Computed values

- Ge1 Pb1 [F-43m]: PBEsol bulk elastic modulus 41 GPa
- wurtzite GaAs [P63mc]: PET-MAD-S 1.6 (machine-learned potential) bulk elastic modulus 63 GPa [expt.: GaAs (phase not stated): bulk modulus 75.5 GPa (298 K, cubic, from single-crystal elastic constants)]
- B2 PdMg: PBE bulk elastic modulus 90 GPa
- C2 Ge1 Mo1 [P3m1]: PET-OMAD-S (machine-learned potential) bulk elastic modulus 200 GPa